shandite-type Rh$_3$Sn$_2$S$_2$ by r²SCAN => theoretical density 8.14 g/cc, cohesion energy 4.66 eV atom⁻¹, DOS at the Fermi level 0.53 per eV per atom [measured: density = 8.243 g/cm³ (trigonal, X-ray density)]
K1 O6 Os1 U1 (F-43m) by r2SCAN+U => theoretical density 7.18 g/cc, E$_{hull}$ (compound itself excluded from the hull) 71 meV per atom
Bi2O2Se (P-3m1) by r2SCAN+D4 => theoretical density 9.14 g/cc, E$_{hull}$ (compound itself excluded from the hull) 77 meV per atom
Cu2 Hf1 P4 Sc2 (P-3m1), NSP calculation by r²SCAN => theoretical density 5.62 g/cc, cohesion energy 5.08 eV atom⁻¹, DOS at the Fermi level 0.26 per eV per atom